Simulation summary

Calculations on an In atom (neighbours O at 2.06, 2.07, 2.09 and 2.09 Å; H at 1.86 Å; nearest metal Ga at 3.21 Å; 1.86 Å from the defect) at interstitial H (charge -1; as H on metal; nearest metals In at 1.9 Å, In at 2.0 Å, Ga at 2.7 Å, In at 3.1 Å and Zn at 3.2 Å) in a-InGaZnO (In:Ga:Zn = 2:3:1) with LAK ΔSCF on r2SCAN geometries (remark: not checked against measurements; a learned potential made the glass; usually not the lowest form at this charge; includes a lasting rearrangement of the glass; without the cell's charged background, about 0.2 eV higher per unit of positive charge) yield an In 3d XPS binding energy shift vs. the mean over In atoms in the defect-free film of -0.47 eV.
With HSE06 on r2SCAN geometries, we obtain for a Zn atom (bonded to 5 O at 1.95 to 2.32 Å) in a-InGaZnO (In:Ga:Zn = 1:1:4) (melt-quench model no. 5, without defects) (remark: such values missed their lab check; a learned potential made the glass) a C_Q(⁶⁷Zn) of -21.8 MHz.
With DD-r2SCAN, we obtain for Si on Hf's site next to Si on Hf's site in monoclinic HfO2 (space group P21/c) (net spin 0 μB at charge -2 and 1 μB at charge -3, in a metastable form at charge -2) (remark: a lower electronic state was found; one charge is never the lowest (negative U); the pair isn't bound at some charges; one vibration describes it poorly; from an extrapolated curve; such barriers missed their lab check, and real ones can be far lower) a classical activation energy for electron capture at charge -2, from the CC diagram of 1.06 eV and a Marcus activation energy for electron capture by the defect in charge state -2 of 0.41 eV.
Calculations on adsorbed Mn cluster of size n = 2 on Mo(110) (lowest-energy isomer identified, without surface reaction) with PBEsol (remark: the same calculation in r2SCAN+rVV10 missed its lab check) yield an E_b = [n E_adatom/slab − E_cluster/slab − (n − 1) E_slab]/n of 0.19 eV, a single-atom removal energy, referenced to an isolated adatom on the surface of 0.37 eV and an average binding energy per atom of the supported cluster, free-atom reference (positive = bound) of 3.89 eV.
With LC-ωPBE-D3(BJ)/SMD//B3LYP-D4 with no outer waters, we obtain for the formation of [Ru(C3H2O4)3]³⁻ and 2 H2O from [Ru(C3H2O4)2(H2O)2]⁻ and C3H2O4²⁻ in water (ligand, in any protonation state: malonate) (remark: the same calculation in ωB97M-V/SMD missed its lab check; the method's mean absolute error on like measurements is 10.4 log units) a log10 of the complex formation constant at 25 °C of 13.3.
Calculations on Re on Si's site in Ti3SiC2 (space group P63/mmc) with r²SCAN yield a partial charge on rhenium from Bader analysis of -1.21 e, a magnetic moment on the Re atom of 0 Bohr magnetons, an Ω_rel of 5.9 Å³, a minimum Re-Ti distance of 2.75 Å and a minimum Re-Si distance of 2.75 Å.
With r2SCAN+rVV10//rev-vdW-DF2, we obtain for an adlayer of atomic C on Rh(100) (1.16 nm² cell) an average formation energy per adsorbate at a coverage of 12.0 nm⁻², relative to gas-phase CH4 and H2 of 1.35 eV.
With PBEsol ΔSCF on r2SCAN+rVV10 geometries, we obtain for an N atom (bonded to 2 C and W) of intact adsorbed W(NtBu)2(NMe2)2 on bare Ru(0001) slab (θ = 0.63 nm⁻²) (remark: not checked against measurements; partly dissociated, with a bond stretched by over 18%; at best metastable, as a reacted form is lower) a core-level N 1s binding-energy shift (relative to N bonded to 2 C and W in gaseous W(NtBu)2(NMe2)2, after adding the adsorbate-free surface's work function) of -0.08 eV.
Calculations on the first intermediate in the aqueous cleavage of the Si-O bond of Si(OH)F2-OSi(OH)3 (a cluster model of SiO2) by HF with H3PO4 (3 further explicit waters, etchant at 1 mol/L, its parts already together, associative path; at this point: adduct) with B3LYP-D4/C-PCM yield a Si–O(leaving group) distance of 1.659 Å.
Calculations on an O atom (bonded to 4 Zn; 3.60 Å from the defect) at interstitial H (charge +1; as a hydroxyl; nearest metals Zn at 2.4 Å, Zn at 2.4 Å, Zn at 2.5 Å, Zn at 2.6 Å and In at 2.8 Å) in amorphous indium zinc oxide with an atomic In:Zn ratio of 1:2 with LAK on r2SCAN geometries (remark: such values missed their lab check; a learned potential made the glass) yield a ¹⁷O quadrupolar coupling constant C_Q of 2.00 MHz.
Calculations on the etch step CH3Cl(g) → CH3 (on 1 As) + Cl (on 1 In) (CH3Cl breaking its C-Cl bond) on bare In0.5Ga0.5As(110) (1.46 nm² cell) with RPBE//r2SCAN+rVV10 (remark: not checked against measurements; the alloy is an ordered stand-in) yield a ΔE‡ relative to the adsorbed reactants of 0.77 eV, a TS energy relative to isolated reactants of 0.80 eV, a ΔE‡_rev of 1.52 eV and an overall activation energy (maximum energy increase from any state to any subsequent state) of 0.80 eV.
With PBE0-D3(BJ) on r2SCAN+rVV10 geometries, we obtain for one HF molecule in borosilicate glass with four B to 15 Si (modelled as Si30B8O72) (at one cell's bottleneck, in a ring of 6 Si, 2 B and 8 O atoms, centred 2.03 Å from the nearest atom of the undisturbed glass, closest contact H to O 1.54 Å) (remark: not checked against measurements; the glass is a bond-switching model) a bottleneck energy of the easiest permeation path through the glass, relative to the permeant in vacuum of 0.25 eV and a migration barrier from the lowest-energy site to the highest saddle point on the most favorable path through the glass of 0.70 eV.
With HSE06, we obtain for an interface-adjacent H interstitial at the coherent Al0.25Ga0.75As/GaAs(001) heterointerface (0.1 Å into the GaAs from interface 1, bonded to 1 As + 1 Ga at charge +1, bonded to 1 Ga at charge -1, Fermi level at the VBM of GaAs, against H2 molecules) (remark: one site in one model; not checked against measurements) a defect formation energy E_f for q = +1 of 0.82 eV, a defect formation energy E_f for q = 0 of 2.04 eV and a defect formation energy E_f for q = -1 of 2.41 eV.
With r²SCAN, we obtain for boron monoarsenide (space group F-43m) (pure shear stress on the (001) plane in the [110] direction) a relative volume change at 28% shear strain of 6.5 %.
With r2SCAN+rVV10 on rescaled r2SCAN geometries, we obtain for He_i in tantalum heminitride (space group P-31m) (most stable position, referenced to gas-phase He) (remark: not checked against measurements) a solution energy without ZPE correction of 4.72 eV and a dissolution energy with r2SCAN zero-point correction of 4.82 eV.
With r2SCAN+rVV10, we obtain for the reaction S-S + H2O → S-OH + H-S of one molecule with one S-S bond in a-GeS2 (at one 2.06 Å bond picked for a low transition state, with the attacked S bonded to 1 S and 1 Ge, and the leaving S to 1 S and 1 Ge at an angle of 100° to the bond, in the product) (remark: a learned potential made the glass) a distance of the leaving S from the S under attack of 3.49 Å, a distance between the attacked S and the O of the molecule of 1.64 Å, a distance between the attacking molecule's oxygen and the transferring hydrogen of 4.00 Å and a distance between the leaving S and the transferred H of 1.35 Å.
Calculations on Fe_Sn in cassiterite (stannic oxide) (minimum-energy configuration at every charge state) with r²SCAN (remark: not checked against measurements) yield a relaxation volume at charge +1, Fermi level at the top of the valence band of -10.0 Å³ and a relaxation volume of the defect with charge +1, electron chemical potential at the CBM of -1.4 Å³.
With RPBE//r2SCAN+rVV10, we obtain for the reaction Sn(NMe2)3* + F* → Sn vacancy + SnF(NMe2)3(g) at a top Sn atom (originally bonded to 6 F) on (001) surface of SnF4 (surface area of 1.65 nm² per cell) (remark: not checked against measurements; a state may be metastable) an E_des(etch product) of 1.33 eV.
With r2SCAN+rVV10, we obtain for the ligand transfer F* + GaCl3 → Cl* + GaFCl2, which hands Cl to a top Zr atom (originally bonded to 6 F) on β-phase ZrF4(-111) (surface area of 1.80 nm² per cell) a q_Bader(Zr, reacting atom) at the TS of 2.83 e, a q_Bader(F, reacting atom) at the TS of -0.74 e, a q_Bader(Ga, reacting atom) at the TS of 1.82 e and a q_Bader(Cl, reacting atom) at the TS of -0.62 e.
With r2SCAN-D4/SMD//B3LYP-D4, we obtain for the cleavage of the Ge–Ge bond in Ge(OH)F2-GeH3 (Ge cluster model) by F⁻ in aqueous solution (3 added explicit waters, c(etchant) = 1 mol/L, along the associative path) (remark: this method missed its lab check) a free energy of the product complex with respect to the isolated reactants at 25 °C of -12.9 kJ/mol.
With LAK with a full core hole on r2SCAN geometries, we obtain for an O atom (of a hydroxyl; neighbours Zn at 1.99 Å (which has 4 O), Zn at 2.01 Å (4 O), Zn at 2.03 Å (5 O); H at 0.985 Å; 0.99 Å from the defect) at interstitial H (charge +1; as a hydroxyl; nearest metals Zn at 2.4 Å, Zn at 2.4 Å, Zn at 2.4 Å, Ga at 2.6 Å and Zn at 2.8 Å) in amorphous Ga-Zn oxide (Ga:Zn = 1:2) (1 eV broadening, energy scale calibrated to ZnO's measured peak) (remark: not checked against measurements; a learned potential made the glass; includes a lasting rearrangement of the glass) a σ_peak of the O K-edge absorption (single peak) of 1.18 Mb.
Calculations on randomly placed Zr vacancies in Zr2Si (space group I4/mcm) (6.2 per 100 lattice sites, or 9% of the Zr sites, begun with parallel moments) with PBEsol (remark: from only one cell; not fully relaxed; relaxed without spin) yield an approx. Zr share of PDOS(E_F) of 95 % and an approx. Si share of PDOS(E_F) of 5 %.
With r2SCAN + harmonic transition-state theory, we obtain for P migration by the interstitial mechanism in Pt (space group Fm-3m) (under 1 bar of P2, as if the solution stayed dilute and no compound formed) (remark: not checked against measurements; run without spin, though r2SCAN would give the crystal moments; the small cell strains the saddle, raising its energy) a log10 P (permeability in atoms/m/s, T = 800 °C) of 14.4.
Calculations on gaseous SnCl3(OMe) (name: trichloro(methoxo)tin) with binary-encounter-Bethe (BEB) theory on G0W0 levels//ωB97X-D3(BJ) (remark: not checked against measurements) yield an electron-impact TICS at 100 eV of 17.1 Å², an electron-impact TICS at 200 eV of 13.4 Å², an electron-impact TICS at 500 eV of 7.74 Å² and an electron-impact TICS at 1000 eV of 4.66 Å².